Computed values

Compound & Case & Method & Remark & Thermochemical onset at 0 K [eV] \\
\hline
the gas-phase dissociative ionization e⁻ + ZrO(OH) → Zr(OH) + O⁺ + 2 e⁻ & - & B2GP-PLYP-D3(BJ)//ωB97X-D3(BJ) & not checked against measurements; spin-contaminated & 21.49 \\
gas-phase dissociative ionization e⁻ + BMe(NMe3) → B(NMe3)⁺ + CH3 + 2 e⁻ & - & r²SCAN-D4//ωB97X-D3(BJ) & not checked against measurements & 8.73 \\
the gas-phase dissociative ionization e⁻ + W(NtBu)(NMe2)2 → W(NMe2)2 + NtBu⁺ (rearranged) + 2 e⁻ & - & ωB97M-V//ωB97X-D3(BJ) & not checked against measurements; a ground state's spin is unsure & 11.67 \\
the gas-phase dissociative electron attachment e⁻ + Cu(NH2) → Cu + NH2⁻ & - & r²SCAN-D4//ωB97X-D3(BJ) & not checked against measurements & 2.04 \\
the gas-phase dissociative electron attachment e⁻ + NbO(NH2)3 → Nb(NH2)3 + O⁻ & - & PBE0-D3(BJ)//ωB97X-D3(BJ) & not checked against measurements; a structure keeps a stray imaginary mode & 6.35 \\
the gas-phase dissociative ionization e⁻ + Te(SH) → Te + SH⁺ + 2 e⁻ & - & PBE0-D3(BJ)//ωB97X-D3(BJ) & not checked against measurements & 12.75 \\
the gas-phase dissociative ionization e⁻ + LaEtCl2 → LaEtCl⁺ + Cl + 2 e⁻ & - & PBE0-D3(BJ)//ωB97X-D3(BJ) & not checked against measurements & 10.58 \\
gas-phase dissociative ionization e⁻ + HfCl2(NEtMe) → HfCl2⁺ + NEtMe + 2 e⁻ & - & r²SCAN-D4//ωB97X-D3(BJ) & not checked against measurements & 11.47 \\
the gas-phase dissociative ionization e⁻ + ClCO → CCl⁺ + O + 2 e⁻ & - & B2GP-PLYP-D3(BJ)//ωB97X-D3(BJ) & not checked against measurements & 16.11 \\
the gas-phase dissociative ionization e⁻ + TaF2(OH) → TaF(OH) + F⁺ + 2 e⁻ & - & r²SCAN-D4//ωB97X-D3(BJ) & not checked against measurements; a ground state's spin is unsure & 24.04 \\
the gas-phase dissociative ionization e⁻ + GaMe(hfac) → GaMe + hfac⁺ (rearranged) + 2 e⁻ & hfac: hexafluoroacetylacetonato & B2GP-PLYP-D3(BJ)//ωB97X-D3(BJ) & not checked against measurements & 13.49 \\
gas-phase dissociative electron attachment e⁻ + TiCl(OMe)2 → Ti(OMe)2⁻ + Cl & - & PBE0-D3(BJ)//ωB97X-D3(BJ) & not checked against measurements & 4.48 \\
gas-phase dissociative ionization e⁻ + AlH(OiPr) → Al(OiPr) + H⁺ + 2 e⁻ & - & PBE0-D3(BJ)//ωB97X-D3(BJ) & not checked against measurements & 15.11 \\
SiHF⁻ + I dissociation channel of electron attachment to an isolated SiHFI molecule & - & ωB97M-V//ωB97X-D3(BJ) & not checked against measurements & 1.07 \\
appearance of O⁺ from gaseous PO$_2$I under electron impact (co-products: POI + 2 e⁻) & - & PBE0-D3(BJ)//ωB97X-D3(BJ) & not checked against measurements & 18.79 \\
gas-phase dissociative ionization e⁻ + PH(iPr) → P(iPr) + H⁺ + 2 e⁻ & - & r²SCAN-D4//ωB97X-D3(BJ) & not checked against measurements & 16.79 \\